{"formula": "ZnNi8", "sg": "I4/mmm", "xc": "r²SCAN", "imaginary part of the interband dielectric function at 3 eV": 11, "imaginary part of the interband dielectric function at 5 eV": 5.8}
{"formula": "SnPdSe4", "sg": "C2/m", "xc": "r2SCAN+rVV10", "Pugh ratio (K/G)": 1.88, "longitudinal acoustic velocity [km/s]": 3.44, "transverse sound velocity [km/s]": 1.92, "Debye sound velocity v_D [km/s]": 2.14, "characteristic Debye temperature Θ [K]": 223, "minimum lattice thermal conductivity [W m-1 K-1]": 0.50}